{"formula": "NbSe2I2", "sg": "C2/m", "xc": "HSE06+D3", "lattice constant a [Å]": 7.119, "lattice constant b [Å]": 11.99, "lattice constant c [Å]": 7.612, "density [g/cm³]": 5.499, "mean distance to the nearest neighbour [Å]": 2.613, "β of the conventional cell [°]": 110.3}
{"formula": "famatinite Cu3SbS4", "sg": "I-42m", "case": "Ag_Sb, 1-in-4 replacement", "xc": "r2SCAN+D3(BJ)", "substitution energy [eV]": 1.04}
{"formula": "PdNiSi2", "sg": "P4mm", "xc": "AM05", "density of states within about 0.4 eV of the Fermi level [states/eV per atom]": 0.294, "energy of mixing from NiSi and PdSi in the Pmmn structure [meV/atom]": 41.67}
{"formula": "MgAu5Bi", "sg": "P4/mmm", "case": "neutral Au vacancy (10-fold site), 28-atom cell", "xc": "hybrid DFT (HSE06)", "density of states within about 0.4 eV of the Fermi level [states/eV per atom]": 0.330}
{"formula": "Al2TeSe4", "sg": "I4/m", "xc": "hybrid DFT (HSE06)", "calculated widest gap near the Fermi level [eV]": 2.297, "calculated gap between filled and empty levels [eV]": 2.297}
{"formula": "Fe2LaPN", "sg": "Cmcm", "xc": "SOGGA", "calculated band gap [eV]": 0.00}
{"formula": "Ni3Pt4Mo", "sg": "C2/m", "case": "Va_Ni⁰ (next to 4 Mo and 8 Pt), relative to the pure elements, supercell of 32 atoms", "xc": "PET-OMat-S (machine-learned potential)", "defect formation energy [eV]": 1.36}
{"formula": "GaAlNAs", "sg": "Pmn21", "case": "(100) surface, 3.5 Å film", "xc": "PET-MAD-S 1.6 (machine-learned potential)", "surface energy [J/m²]": 0.58}
{"formula": "PdPb2", "case": "(100) film, about 14 Å thick", "xc": "DFT-PBEsol", "remark": "doubtful", "density of states within about 0.2 eV of the Fermi level [states/eV per atom]": 0.559}
{"formula": "HgCd7Se7Te", "sg": "Cm", "case": "Va_Se⁰ (site 6 of 7), cell size N_atoms = 32", "xc": "DFT (r2SCAN)", "mean outward shift of the defect site's first shell of neighbours [Å]": -0.169, "largest shift of a host atom [Å]": 1.273}
{"formula": "Cu3Si", "sg": "C2/m", "case": "Va_Si⁰, cell size N_atoms = 32", "xc": "hybrid DFT (HSE06)", "density of states within about 0.4 eV of the Fermi level [states/eV per atom]": 0.225}
{"formula": "MoTe2", "sg": "P-6m2", "case": "freestanding sheet, 4L", "xc": "rVV10", "hole mass (harmonic mean over directions) [m_e]": 2.223}
{"formula": "Ir3Si", "sg": "I4/mcm", "case": "Zn_Si, 1-in-8 replacement", "xc": "DFT (r2SCAN)", "lattice constant a [Å]": 5.235, "lattice constant c [Å]": 8.034, "mean distance from the doped site to its 8 nearest neighbours [Å]": 2.578, "change in volume per atom [%]": 0.354}
{"formula": "AlB2AsPSb", "sg": "Cm", "xc": "hybrid DFT (HSE06)", "density [g/cm³]": 4.403, "mean distance to the nearest neighbour [Å]": 2.144, "lattice constant a [Å]": 19.22, "lattice constant b [Å]": 3.639, "lattice constant c [Å]": 6.307, "β of the conventional cell [°]": 109.1}
{"formula": "Mo5Nb2Ti", "sg": "I4/mmm", "xc": "DFT-PBEsol", "energy of formation [eV per atom]": -0.11}
{"formula": "AlAg", "sg": "P21/m", "xc": "SCAN+rVV10", "density of states within about 0.4 eV of the Fermi level [states/eV per atom]": 0.223}